Simulation summary

Formula, Space group, Case, Theory, Remark, Result
GaMgAgSe3, Cm, "F_Se, position 2a, x/a = 0.5, y/b = 0, z/c = 0.72", r2SCAN+rVV10 with HSE06 band edges, -, (-1/+1) transition level above the valence band 0.92 eV; (-1/+1) transition level below the conduction band 0.38 eV
ZrRhNaO4, Imma, Na_Rh, HSE, further charges may be stable, (-2/-1) double acceptor level above the valence band 0.84 eV; (-2/-1) double acceptor level below the conduction band 2.24 eV
beta-silicon nitride, -, Si_N–C_N, PBE0, -, (-2/0) transition level above the valence band 4.95 eV
Sn2O(SO4), P-421c, "Mn on Sn's site, site 8e at 0.01 0.16 0.13", r2SCAN with HSE06 band edges, -, (+1/+3) transition level above the valence band 0.40 eV; (+1/+3) transition level below the conduction band 4.19 eV; (0/+1) donor level above the valence band 1.28 eV; (0/+1) donor level below the conduction band 3.31 eV; (-3/0) transition level above the valence band 3.72 eV; (-3/0) transition level below the conduction band 0.87 eV
HfZrO4, Cmmm, "O vacancy, site 4j at 0 0.19 0.5", HSE, further charges may be stable, (+1/+2) double donor level above the valence band 3.60 eV; (+1/+2) double donor level below the conduction band 1.71 eV; (0/+1) donor level above the valence band 4.15 eV; (0/+1) donor level below the conduction band 1.16 eV
forsterite (magnesium orthosilicate), Pnma, "Cl_O, 8d: 0.16, 0.53, 0.28", HSE, -, (-1/+1) transition level above the valence band 5.51 eV; (-1/+1) transition level below the conduction band 1.18 eV
GaBeCuSe3, Cm, "N_Se, position 2a, x/a = 0.18, y/b = 0, z/c = 0.41", r2SCAN with HSE06 band edges, -, (-1/0) acceptor level above the valence band 0.12 eV; (-1/0) acceptor level below the conduction band 1.67 eV
AlMg2AgSe4, I-42m, H_i, HSE, -, (-1/+1) transition level above the valence band 1.74 eV; (-1/+1) transition level below the conduction band 1.17 eV